Computed values

Within r²SCAN, an O vacancy in a stack of monoclinic HfO2(010) between TiN(001) electrodes with 7.5 more O per nm² (4.5 Å from the electrode's outer plane at interface 2, in the monoclinic HfO2, at a site bonded to 4 Hf, 9.4×10¹³ per cm²) (remark: one site in one model; includes a wider rearrangement of the stack; not checked against measurements) is found to have a formation energy with E$_{F}$ at the electrode Fermi level, relative to O$_{2}$ molecules of 5.10 eV, an E$_{scav}$ of this O onto an interior N site of the electrode, that N pushed towards or into the interface (negative = favourable) of 4.40 eV, an E$_{scav}$(O), this site → pre-existing V_N in the electrode (negative = exothermic) of -0.09 eV and a ΔE$_{seg}$ of O from this site to the nearer interface (negative = favourable) of 2.79 eV.
Within LAK, interstitial F in a stack of amorphous HfO2 and amorphous SiO2 between TiN(001) electrodes with 1.7 more O per nm² (11.1 Å from the electrode's outer plane at interface 1 (with the amorphous HfO2) and 1.1 Å from the boundary between the oxides, in the amorphous HfO2, 8.6×10¹³ per cm²) (remark: one site in one model; includes a wider rearrangement of the stack; only one void was searched; not checked against measurements) is found to have a formation energy with E$_{F}$ at the electrode Fermi level, relative to F$_{2}$ molecules of -4.44 eV.